{"compound": "tetragonal SnInO4", "space_group": "I-4m2", "system": "germanium substituting for tin, 1/5 substitution", "method": "DFT-PBEsol", "density of states within about 0.4 eV of the Fermi level [states/eV per atom]": 0.965}
{"compound": "CaMgLaAg", "space_group": "P4mm", "system": "Cd substituting for Mg, 1 in 8", "method": "DFT-r2SCAN", "density of states within about 0.4 eV of the Fermi level [states/eV per atom]": 0.805}
{"compound": "Nb2AlC MAX phase", "space_group": "P63/mmc", "system": "Sn substituting for Al, 12.5% Sn", "method": "DFT-HSE06", "density of states within about 0.4 eV of the Fermi level [states/eV per atom]": 0.288}
{"compound": "orthorhombic RuCoNi2Si8", "space_group": "Fmmm", "system": "aluminum substituting for nickel, 1/4 substitution", "method": "DFT-PBEsol", "density of states within about 0.4 eV of the Fermi level [states/eV per atom]": 0.224}
{"compound": "CuCN2", "space_group": "Cmcm", "system": "sheet, 1 layer", "method": "rev-vdW-DF2", "density of states within about 0.4 eV of the Fermi level [states/eV per atom]": 0.431}
{"compound": "hexagonal Au2Zn3Sn2", "space_group": "P63/mmc", "method": "DFT-r2SCAN", "density of states within about 0.4 eV of the Fermi level [states/eV per atom]": 0.313}
{"compound": "tetragonal ScRuAl5", "space_group": "P4/mmm", "system": "cobalt substituting for ruthenium, 1/4 substitution", "method": "DFT (LDA)", "density of states within about 0.4 eV of the Fermi level [states/eV per atom]": 0.363}
{"compound": "CuPdAu10", "space_group": "C2/m", "method": "DFT-PBEsol", "density of states within about 0.4 eV of the Fermi level [states/eV per atom]": 0.323, "energy of mixing from PdAu5 and CuAu5 in the Cmmm structure [meV/atom]": 6.024}
{"compound": "hP16-WB3", "space_group": "P63/mmc", "system": "neutral N interstitial, 48-atom cell", "method": "DFT-r2SCAN", "density of states within about 0.4 eV of the Fermi level [states/eV per atom]": 0.150}
{"compound": "filled skutterudite YRu4P12", "system": "sulfur substituting for phosphorus, 1/24 substitution", "method": "HISS", "density of states within about 0.4 eV of the Fermi level [states/eV per atom]": 0.107}
{"compound": "tetragonal Fe2CoPd", "space_group": "P4/mmm", "system": "rhodium substituting for cobalt (14-fold site), 16.7% Rh substitution", "method": "DFT-r2SCAN", "density of states within about 0.4 eV of the Fermi level [states/eV per atom]": 0.590, "spin polarisation near the Fermi level [%]": -61.35, "net spin moment of the cell [μB]": 48.47, "largest spin moment on one atom [μB]": 3.225}
{"compound": "orthorhombic WAu5Zn2", "space_group": "Fmmm", "method": "TM", "density of states within about 0.4 eV of the Fermi level [states/eV per atom]": 0.460}
{"compound": "tetragonal ordered W0.6Mo0.4Si2", "space_group": "I4/mmm", "system": "antimony substituting for silicon (site 2 of 5), 5% Sb substitution", "method": "DFT-HSE06", "density of states within about 0.4 eV of the Fermi level [states/eV per atom]": 0.119}
{"compound": "Au4Cu", "space_group": "I4/mmm", "system": "neutral Au vacancy (next to 12 Au), 25-atom cell", "method": "DFT-r2SCAN", "density of states within about 0.4 eV of the Fermi level [states/eV per atom]": 0.260}
{"compound": "MgVRu2", "space_group": "P4/mmm", "system": "neutral V vacancy, 32-atom cell", "method": "DFT-PBEsol", "density of states within about 0.4 eV of the Fermi level [states/eV per atom]": 0.846}
{"compound": "tetragonal Hf3Cu", "space_group": "P4/mmm", "method": "r2SCAN+rVV10", "density of states within about 0.4 eV of the Fermi level [states/eV per atom]": 0.863}